Relaxed structures from a DFT study of Zn on Al's site at the As core of the 30° Shockley partial in AlAs (F-43m)

They can include metastable forms and reference structures, such as a clean host or a free molecule. Learned potentials proposed many of the starting structures, and made any amorphous part.

The defect in the dipole's cell (Al287As288Zn, charge -3), relaxed in r2SCAN:
576
Lattice="21.4726 -19.6914 0.9582 20.3661 19.6914 -0.876 0 0 16.0645" pbc="T T T"
As 12.51 9.41 -0.375
Al 14.843 10.221 -0.253
Al 28.775 10.251 -0.31
As 17.218 6.139 -0.206
As 24.191 6.136 -0.177
Al 19.538 6.951 -0.174
Al 26.501 6.955 -0.231
As 19.517 9.41 -0.186
As 26.47 9.409 -0.232
Al 21.837 10.23 -0.18
As 14.873 12.689 -0.228
Al 17.205 13.506 -0.151
Al 24.159 13.512 -0.167
Al 24.26 3.68 -0.121
As 21.841 12.687 -0.141
As 17.265 15.966 -0.061
As 24.182 15.965 -0.083
Al 15.231 0.407 0.019
Al 19.599 16.804 -0.035
As 12.994 -0.476 0.098
Al 26.906 -2.864 0.221
Al 13.017 -2.93 0.261
As 29.34 -6.951 0.381
As 31.689 -3.598 0.368
Al 10.753 -6.297 0.452
Al 31.669 -6.086 0.473
As 10.779 -3.894 0.465
As 8.407 -7.005 0.603
Al 6.125 -2.877 0.747
Al 34.044 -2.82 0.827
As 6.184 -0.424 0.972
Al 3.937 0.43 0.993
As 41.238 -0.424 1.069
Al 38.953 0.412 1.131
As 34.205 -0.374 1.226
As 4.226 2.881 1.218
Al 6.614 3.63 1.345
As 6.669 6.117 1.395
Al 34.542 3.751 1.478
As 34.585 6.199 1.513
As 32.233 3.023 1.635
Al 9.021 6.919 1.589
Al 11.343 10.258 1.611
As 11.441 2.809 1.682
As 13.704 6.128 1.713
Al 29.955 7.013 1.657
As 29.943 9.453 1.677
As 9.612 -0.617 1.835
Al 13.733 3.653 1.776
Al 27.723 3.686 1.827
As 20.713 6.137 1.841
As 27.664 6.145 1.77
Al 16.025 6.944 1.789
Al 23.027 6.955 1.831
As 16.022 9.411 1.766
As 22.999 9.411 1.824
Al 18.347 10.226 1.82
Al 25.314 10.232 1.785
As 25.311 12.684 1.822
As 30.076 -0.429 1.917
As 18.47 2.864 1.887
As 25.421 2.86 1.893
Al 20.779 3.68 1.899
As 18.363 12.688 1.858
Al 20.687 13.511 1.877
Al 23.053 16.809 1.947
As 23.258 -0.422 2.037
Al 11.811 0.414 2.039
Al 18.634 0.41 2.032
Al 25.56 0.403 2.003
As 20.73 15.969 1.964
As 16.355 -0.42 2.058
As 18.747 -16.815 2.211
Al 21.068 -15.988 2.177
Al 21.142 -6.15 2.248
As 21.084 -3.692 2.177
Al 16.452 -2.874 2.188
Al 23.398 -2.878 2.18
As 21.142 -13.525 2.25
Al 16.529 -12.689 2.308
Al 23.473 -12.713 2.264
As 16.534 -10.235 2.33
As 23.494 -10.248 2.285
Al 18.848 -9.421 2.284
Al 25.828 -9.444 2.337
As 18.826 -6.965 2.264
As 25.814 -6.977 2.299
Al 14.197 -6.174 2.329
As 14.169 -3.725 2.273
As 28.096 -3.69 2.27
Al 30.418 -2.832 2.305
Al 32.207 0.671 2.302
Al 11.909 -9.476 2.444
Al 28.141 -6.152 2.367
Al 9.6 -3.013 2.43
As 30.493 -10.279 2.464
As 11.911 -7.049 2.453
As 32.838 -6.947 2.511
Al 7.257 -6.177 2.63
Al 35.18 -6.162 2.728
As 7.268 -3.737 2.708
As 35.235 -3.698 2.817
Al 37.589 -2.887 2.915
As 2.782 -0.421 2.973
Al 0.514 0.421 3.03
Al 7.535 0.359 2.956
As 37.803 -0.431 3.122
Al 35.506 0.373 3.22
As 7.833 2.784 3.298
As 35.657 2.856 3.447
Al 33.434 7.004 3.544
Zn 10.202 3.567 3.644
As 10.185 6.064 3.589
As 12.519 9.42 3.638
Al 31.142 3.83 3.676
As 31.103 6.262 3.664
Al 12.476 6.932 3.69
Al 28.783 10.258 3.701
As 14.958 2.863 3.827
As 28.887 2.862 3.825
As 17.218 6.138 3.809
As 24.194 6.139 3.838
Al 19.537 6.95 3.843
Al 26.503 6.966 3.783
As 19.518 9.41 3.829
As 26.475 9.419 3.782
Al 14.845 10.234 3.762
Al 21.838 10.231 3.836
As 14.87 12.703 3.79
Al 24.165 13.518 3.845
As 21.951 2.859 3.918
Al 17.27 3.676 3.875
Al 24.255 3.681 3.893
As 21.846 12.688 3.873
Al 17.202 13.512 3.869
As 24.203 15.97 3.921
As 26.689 -0.421 4.045
Al 15.155 0.412 4.032
Al 22.089 0.403 4.034
Al 28.991 0.384 3.963
As 17.255 15.972 3.966
Al 19.588 16.806 3.988
As 12.887 -0.435 4.098
As 19.793 -0.416 4.055
As 22.209 -16.81 4.179
Al 17.595 -15.994 4.235
Al 24.556 -15.993 4.197
As 17.61 -3.692 4.208
As 24.577 -3.699 4.212
Al 19.911 -2.871 4.175
Al 26.897 -2.87 4.246
As 17.668 -13.529 4.302
As 24.631 -13.527 4.272
Al 19.986 -12.708 4.267
As 20.003 -10.245 4.291
Al 22.327 -9.431 4.29
As 15.357 -6.972 4.338
As 22.309 -6.97 4.266
Al 24.635 -6.159 4.292
Al 17.662 -6.146 4.273
Al 12.983 -2.885 4.26
Al 26.985 -12.744 4.351
As 27.003 -10.263 4.355
As 13.07 -10.249 4.445
Al 15.376 -9.422 4.35
As 29.344 -6.952 4.398
As 10.726 -3.787 4.443
As 31.702 -3.59 4.381
Al 29.338 -9.436 4.455
Al 10.738 -6.212 4.451
Al 31.674 -6.083 4.487
As 8.413 -6.993 4.614
Al 6.152 -2.857 4.755
Al 34.08 -2.852 4.831
As 6.24 -0.413 4.922
Al 32.277 0.671 4.891
Al 3.981 0.421 4.97
As 41.196 -0.421 5.109
Al 38.907 0.411 5.173
As 4.247 2.874 5.234
As 34.411 -0.443 5.264
Al 6.652 3.595 5.29
As 6.678 6.092 5.396
Al 34.565 3.757 5.48
As 34.594 6.204 5.533
Al 9.026 6.913 5.542
Al 11.343 10.258 5.62
As 9.469 -0.561 5.702
As 11.45 2.788 5.698
As 32.276 3.002 5.656
As 13.702 6.123 5.716
Al 29.951 7.03 5.689
As 29.94 9.47 5.7
Al 13.729 3.644 5.817
Al 27.714 3.694 5.817
As 27.661 6.153 5.784
Al 16.021 6.943 5.8
Al 23.028 6.955 5.847
As 16.023 9.41 5.778
As 23 9.412 5.84
Al 18.348 10.226 5.835
Al 25.315 10.236 5.801
As 25.313 12.687 5.836
As 18.466 2.865 5.903
As 25.414 2.863 5.906
Al 20.776 3.678 5.917
As 20.713 6.137 5.857
As 18.368 12.687 5.871
Al 20.693 13.512 5.889
Al 23.069 16.811 5.95
As 30.273 -0.363 5.961
Al 18.609 0.409 6.044
Al 25.527 0.405 6.033
As 20.744 15.97 5.973
As 16.319 -0.413 6.064
As 23.234 -0.424 6.064
Al 11.647 0.368 6.078
As 18.736 -16.817 6.23
Al 21.06 -15.989 6.196
As 21.078 -3.693 6.199
Al 16.428 -2.866 6.203
Al 23.392 -2.879 6.201
As 21.14 -13.525 6.267
Al 16.534 -12.684 6.325
Al 23.472 -12.71 6.278
As 23.497 -10.245 6.3
Al 18.848 -9.418 6.304
Al 25.832 -9.438 6.348
As 18.824 -6.962 6.286
As 25.824 -6.969 6.313
Al 14.182 -6.147 6.343
Al 21.139 -6.15 6.267
As 14.137 -3.697 6.281
As 28.122 -3.669 6.283
Al 30.45 -2.795 6.318
As 16.535 -10.23 6.352
Al 28.153 -6.138 6.382
Al 9.56 -2.854 6.431
As 30.494 -10.284 6.488
Al 11.898 -9.437 6.459
As 11.887 -7 6.458
As 32.835 -6.947 6.53
Al 7.257 -6.164 6.641
As 7.271 -3.73 6.721
Al 35.177 -6.16 6.754
As 35.223 -3.697 6.859
Al 37.576 -2.88 6.943
As 2.817 -0.418 6.963
Al 7.598 0.326 6.964
Al 0.544 0.419 7.032
As 37.756 -0.42 7.183
Al 35.46 0.434 7.308
As 7.833 2.794 7.333
As 35.658 2.893 7.476
Al 10.214 3.56 7.621
As 10.183 6.065 7.6
Al 33.428 7.011 7.557
Al 31.119 3.768 7.667
As 31.112 6.218 7.67
Al 12.505 6.925 7.698
As 12.513 9.413 7.652
Al 28.777 10.273 7.718
As 28.853 2.888 7.83
As 17.217 6.139 7.823
Al 26.502 6.963 7.801
As 19.519 9.412 7.846
As 26.474 9.419 7.799
Al 14.846 10.224 7.775
As 14.876 12.691 7.804
Al 29.025 0.437 7.913
As 14.97 2.859 7.85
As 21.95 2.859 7.937
Al 17.277 3.677 7.897
Al 24.257 3.682 7.911
As 24.191 6.139 7.856
Al 19.536 6.952 7.858
Al 21.839 10.233 7.852
As 21.848 12.691 7.889
Al 17.209 13.508 7.881
Al 24.167 13.522 7.857
As 24.204 15.975 7.936
As 26.726 -0.411 8.03
As 17.272 15.968 7.974
Al 19.608 16.804 8
As 12.85 -0.431 8.119
As 19.765 -0.416 8.076
Al 15.122 0.404 8.051
Al 22.067 0.402 8.058
As 22.217 -16.81 8.189
Al 24.562 -15.993 8.197
As 17.589 -3.687 8.224
As 24.586 -3.695 8.224
Al 19.896 -2.871 8.192
Al 17.604 -15.988 8.259
As 17.673 -13.525 8.32
As 24.634 -13.528 8.283
Al 19.991 -12.706 8.284
Al 26.988 -12.747 8.342
As 20.009 -10.244 8.306
Al 22.331 -9.43 8.305
As 22.315 -6.969 8.28
Al 24.64 -6.156 8.305
Al 17.649 -6.142 8.29
Al 12.956 -2.874 8.286
Al 26.908 -2.863 8.254
As 27.002 -10.267 8.365
Al 15.366 -9.412 8.366
As 15.339 -6.959 8.353
As 29.341 -6.954 8.416
As 10.685 -3.737 8.443
As 31.69 -3.599 8.402
As 13.054 -10.229 8.46
Al 29.335 -9.437 8.467
Al 10.72 -6.163 8.464
Al 31.67 -6.087 8.505
As 8.407 -6.981 8.628
Al 6.155 -2.857 8.758
Al 34.044 -2.822 8.861
As 6.251 -0.405 8.923
Al 3.989 0.421 8.974
As 41.252 -0.425 9.122
Al 38.964 0.41 9.175
As 4.25 2.878 9.242
As 34.204 -0.376 9.262
Al 6.636 3.64 9.311
As 6.666 6.121 9.411
Al 34.542 3.751 9.51
As 34.587 6.2 9.544
Al 9.015 6.911 9.575
Al 11.346 10.254 9.638
As 11.435 2.808 9.721
As 32.234 3.024 9.667
As 13.705 6.13 9.739
Al 29.956 7.027 9.689
As 29.94 9.47 9.707
Al 13.745 3.659 9.82
As 27.666 6.152 9.802
Al 16.03 6.945 9.818
As 16.023 9.412 9.797
Al 25.313 10.235 9.816
As 9.47 -0.544 9.926
As 30.077 -0.429 9.948
As 18.462 2.861 9.924
As 25.423 2.863 9.923
Al 20.774 3.676 9.934
Al 27.724 3.691 9.858
As 20.709 6.134 9.873
Al 23.024 6.954 9.864
As 22.998 9.411 9.856
Al 18.349 10.228 9.852
As 18.37 12.69 9.89
As 25.308 12.686 9.852
Al 20.696 13.515 9.907
Al 25.561 0.405 10.033
As 20.751 15.974 9.996
Al 23.081 16.815 9.97
As 16.275 -0.412 10.098
As 23.259 -0.422 10.066
Al 11.644 0.364 10.117
Al 18.579 0.404 10.068
As 18.752 -16.817 10.245
Al 21.073 -15.99 10.21
As 21.083 -3.693 10.206
Al 16.41 -2.864 10.224
Al 23.397 -2.878 10.211
As 21.146 -13.528 10.283
Al 16.53 -12.687 10.339
Al 23.477 -12.714 10.293
As 23.495 -10.25 10.317
Al 18.849 -9.421 10.315
As 18.826 -6.964 10.293
As 25.815 -6.979 10.328
Al 21.142 -6.15 10.279
As 14.112 -3.688 10.309
As 28.097 -3.691 10.302
Al 30.419 -2.833 10.337
Al 32.207 0.671 10.334
As 16.535 -10.234 10.359
Al 25.829 -9.445 10.359
Al 28.142 -6.152 10.399
Al 14.168 -6.138 10.365
As 30.498 -10.289 10.499
Al 11.887 -9.404 10.477
As 11.859 -6.953 10.486
As 32.839 -6.951 10.545
Al 9.544 -2.858 10.468
Al 7.25 -6.17 10.655
As 7.262 -3.737 10.732
Al 35.182 -6.163 10.76
As 35.237 -3.7 10.85
Al 37.592 -2.889 10.948
Al 7.538 0.385 10.946
As 2.866 -0.413 11.002
Al 0.572 0.414 11.067
As 37.805 -0.433 11.159
Al 35.508 0.371 11.254
As 7.798 2.833 11.352
As 35.66 2.853 11.477
Al 10.177 3.573 11.649
As 10.178 6.07 11.629
Al 33.43 7.014 11.564
Al 31.142 3.833 11.706
As 31.102 6.266 11.693
Al 12.506 6.925 11.725
As 12.512 9.411 11.673
Al 28.783 10.264 11.734
As 17.212 6.132 11.843
Al 26.504 6.969 11.814
As 26.475 9.423 11.814
Al 14.844 10.227 11.794
As 14.869 12.697 11.823
As 14.949 2.851 11.866
As 21.953 2.858 11.949
As 28.888 2.864 11.855
Al 17.269 3.67 11.913
Al 24.257 3.681 11.924
As 24.194 6.14 11.869
Al 19.534 6.948 11.875
As 19.517 9.409 11.862
Al 21.838 10.231 11.868
As 21.849 12.691 11.906
Al 17.204 13.51 11.9
Al 24.17 13.52 11.877
Al 28.992 0.385 11.993
As 17.262 15.971 11.997
As 24.213 15.978 11.961
Al 19.598 16.805 12.016
As 19.788 -0.42 12.068
As 26.69 -0.42 12.073
Al 15.083 0.397 12.102
Al 22.086 0.401 12.057
As 22.226 -16.812 12.208
Al 24.57 -15.996 12.215
As 17.602 -3.695 12.225
As 24.579 -3.701 12.241
Al 19.905 -2.874 12.2
As 12.773 -0.425 12.208
Al 17.597 -15.996 12.266
As 17.671 -13.531 12.331
As 24.635 -13.529 12.302
Al 19.989 -12.709 12.297
As 20.006 -10.247 12.32
Al 22.329 -9.432 12.32
As 22.311 -6.971 12.295
Al 24.636 -6.161 12.322
Al 17.658 -6.148 12.298
Al 12.945 -2.872 12.325
Al 26.898 -2.869 12.276
Al 26.98 -12.731 12.367
As 27.001 -10.256 12.382
Al 15.374 -9.419 12.374
As 15.351 -6.97 12.353
As 29.345 -6.954 12.43
As 31.702 -3.592 12.413
As 13.064 -10.235 12.453
Al 29.338 -9.439 12.485
Al 10.699 -6.128 12.514
Al 31.674 -6.085 12.519
As 10.643 -3.668 12.527
As 8.401 -6.984 12.647
Al 6.173 -2.883 12.78
Al 34.08 -2.853 12.862
Al 32.274 0.672 12.922
As 6.361 -0.424 12.963
Al 4.062 0.415 13.019
As 41.22 -0.421 13.132
Al 38.923 0.41 13.201
As 34.407 -0.444 13.295
As 4.256 2.877 13.266
Al 6.622 3.671 13.348
As 6.663 6.141 13.434
Al 34.564 3.757 13.505
As 34.594 6.203 13.55
Al 9.013 6.918 13.611
As 11.388 2.781 13.741
As 32.275 3.003 13.686
Al 29.95 7.026 13.72
As 29.939 9.466 13.73
Al 11.345 10.257 13.658
Al 13.729 3.634 13.843
Al 27.714 3.692 13.848
As 13.691 6.11 13.762
As 27.66 6.151 13.815
Al 16.021 6.934 13.837
As 16.017 9.402 13.812
Al 25.312 10.227 13.834
As 18.473 2.861 13.933
As 25.415 2.862 13.936
Al 20.782 3.677 13.947
As 20.713 6.135 13.889
Al 23.027 6.952 13.878
As 22.996 9.408 13.872
Al 18.345 10.221 13.867
As 18.367 12.684 13.903
As 25.301 12.678 13.875
Al 20.692 13.511 13.922
As 30.271 -0.363 13.992
As 20.744 15.97 14.007
Al 23.07 16.812 13.987
As 16.344 -0.426 14.075
As 23.237 -0.426 14.086
Al 18.629 0.405 14.063
Al 25.529 0.404 14.06
Al 21.067 -15.991 14.223
As 21.08 -3.695 14.222
Al 16.439 -2.879 14.229
Al 23.394 -2.881 14.228
As 18.742 -16.817 14.26
As 21.143 -13.527 14.298
Al 23.474 -12.71 14.31
As 23.496 -10.245 14.332
Al 18.85 -9.421 14.331
As 18.826 -6.966 14.308
As 25.823 -6.97 14.345
Al 21.141 -6.152 14.295
As 14.149 -3.722 14.299
As 28.121 -3.669 14.313
Al 30.449 -2.795 14.349
Al 11.646 0.369 14.279
Al 16.535 -12.686 14.351
As 16.536 -10.234 14.373
Al 25.831 -9.439 14.382
Al 14.19 -6.169 14.369
Al 28.152 -6.137 14.413
As 30.497 -10.285 14.518
Al 11.899 -9.45 14.474
As 11.89 -7.014 14.464
As 32.835 -6.949 14.562
Al 7.247 -6.196 14.682
Al 9.552 -2.993 14.658
Al 35.177 -6.162 14.786
As 7.239 -3.759 14.778
As 35.223 -3.698 14.889
Al 37.575 -2.88 14.971
As 2.849 -0.415 14.994
Al 0.562 0.417 15.057
Al 7.362 0.421 15.079
As 37.754 -0.42 15.203
As 9.551 -0.605 15.322
Al 35.458 0.436 15.334
As 7.781 2.85 15.376
As 35.657 2.896 15.504
Al 33.432 6.994 15.579
Al 10.192 3.569 15.712
Al 31.118 3.764 15.699
As 10.171 6.069 15.655
As 31.112 6.212 15.7
Al 12.499 6.923 15.751
Al 29.023 0.435 15.945
As 14.976 2.854 15.873
As 28.852 2.885 15.862
Al 17.285 3.679 15.921
As 21.954 2.858 15.968
As 19.786 -0.418 16.095
As 26.724 -0.412 16.062
Al 22.082 0.401 16.084
As 22.216 -16.811 16.22
Al 24.558 -15.992 16.235
As 17.607 -3.697 16.246
Al 19.909 -2.874 16.219
Al 17.604 -15.987 16.287
As 17.671 -13.523 16.35
As 24.633 -13.527 16.317
Al 19.989 -12.706 16.314
As 20.007 -10.244 16.337
Al 22.33 -9.43 16.338
As 22.313 -6.968 16.311
Al 17.66 -6.152 16.316
Al 24.639 -6.157 16.338
As 24.584 -3.695 16.255
Al 26.981 -12.736 16.405
As 27 -10.259 16.403
Al 15.372 -9.429 16.392
As 15.353 -6.979 16.374
As 13.062 -10.252 16.472
Al 29.334 -9.433 16.503
